First-principles data

At the optB86b-vdW level, a bilayer of WSSe (S-W-Se from the bottom) midway between AbA BcB and AbA CaC stacking (stacking notation starts at the bottom, capitals mark anions) (remark: not checked against measurements) shows an electrostatic potential step (vacuum above minus below) of 1379.4 mV.

At the rev-vdW-DF2 level, the decomposition of surface-bound CH₂C(O)CHC(CH₂)O to surface-bound CH₂C(O)CHC(CH)O and H on Rh(111) with 4.0 coadsorbed N atoms per nm² (1.01 nm² of surface per periodic cell) (remark: not checked against measurements) shows a reaction energy (each species adsorbed separately) of 0.88 eV.

At the transition-state theory on r²SCAN+rVV10 level, the reaction Ge-H* + SiMe3(NMe2) → Ge-SiMe3* + HNMe2 (SiMe3(NMe2) = (dimethylamino)trimethylsilane) on Si0.5Ge0.5(100)-(2×1), with one H on each dimer atom (1.22 nm² cell, gas at 10 Pa) (remark: this method missed its lab check on sticking probabilities; one random arrangement of the alloy) shows a Arrhenius activation energy of the reaction from the adsorbed state (250 °C) of 1.05 eV, a log10 of the prefactor of the reaction from the adsorbed state in s⁻¹ (250 °C) of 11.0, a log10 of the rate constant of the reaction from the adsorbed state in s⁻¹ (250 °C) of 0.9, a log10 of the reverse rate constant in s⁻¹ (250 °C) of 1.8 and a log10 of the reaction probability per collision (250 °C) of -12.5.

According to LAK on r²SCAN geometries, an O atom (neighbours Ga at 1.89 Å (which has 4 O), Zn at 1.95 Å (3 O), Zn at 2.08 Å (4 O), In at 2.20 Å (6 O); 2.5 Å from the defect) at interstitial H (charge 0; as H on metal; nearest metals Zn at 1.7 Å, Zn at 1.9 Å, In at 2.7 Å, Ga at 2.9 Å and Ga at 3.1 Å) in amorphous InGaZnO₄ quenched at 270 K/ps (remark: a learned potential made the glass; the structure isn't a minimum in HSE06; this form is never the stable one in HSE06) has a net s spin on the atom (in its PAW sphere) of 0.001 electrons and a net p spin on the atom (in its PAW sphere) of 0.048 electrons.